DFT results

* TiNi₂Si₃ in I4/mmm, (101) surface, d_slab = 11.0 Å: optPBE-vdW (remark: doubtful: it includes the strain energy of another functional's geometry) surface energy 1.9 J/m2
* BaPtGa in P2₁3, (001) surface, d_slab = 6.8 Å: r2SCAN+rVV10+SOC (remark: doubtful: it includes the strain energy of another functional's geometry) surface energy 1.0 J/m2
* Ge₅Si₃C₂ in Imm2, (010) surface, d_slab = 5.4 Å: r2SCAN+SOC (remark: doubtful: it includes the strain energy of another functional's geometry) surface energy 1.0 J/m2
* In₂B₂PAs₃ in Cm, (010) surface, d_slab = 9.3 Å: LDA (remark: doubtful: it includes the strain energy of another functional's geometry) surface energy 0.4 J/m2
* BaPt₂In in R-3m, (11-20) surface, d_slab = 4.6 Å: AM05 (remark: doubtful: it includes the strain energy of another functional's geometry) surface energy 1.0 J/m2
* BaCuAs in I4₁md, (100) surface, d_slab = 6.6 Å: r²SCAN surface energy 1.0 J/m2
* tetragonal BaO2 in I4/mmm, (100) surface, 9.4 Å film: HSE surface energy 1.1 J/m2
* Ba2Sr4Bi3O2 in I4/mmm, (101) surface, 9.9 Å film: GGA-PBEsol surface energy 0.6 J/m2